First-principles data

| crystal | space group | case | functional | remark | result |
|---|---|---|---|---|---|
| gas-phase protolysis Ni(CH2CHCH2)Cp + CH3C(O)OH → Ni(CH3C(O)O)Cp + CH3CHCH2 | - | - | transition-state theory with Eckart tunneling on ωB97M-V//ωB97X-D3(BJ) | this method missed its lab check on rates; needs a change of spin, so may be far slower; another path, which needs no crossing of spins, may set the rate | log10 of the reaction probability per collision (100 °C, triplet path, high-pressure limit) -8.5; log10 of the reaction probability per collision (200 °C, triplet path, high-pressure limit) -7.7; log10 of the reaction probability per collision (300 °C, triplet path, high-pressure limit) -7.2; log10 of the reaction probability per collision (400 °C, triplet path, high-pressure limit) -6.8 |
| 4H-SiC | P6₃mc, #186 | Se_C, 4H polytype, charge +1, spin 1/2, on the hexagonal site of C, about Cs symmetry, nucleus: Si with 4 C at 1.87 to 1.90 Å, 3.14 Å from the atom with the most spin, mean of 2 alike | DD-PBE0 on HSE06 geometries | rough, as it's sensitive to the k-mesh; the isotropic part lacks core polarization | isotropic ²⁹Si hyperfine coupling a -20.5 MHz; axial ²⁹Si hyperfine coupling b (A∥ = a + 2b) -1.31 MHz |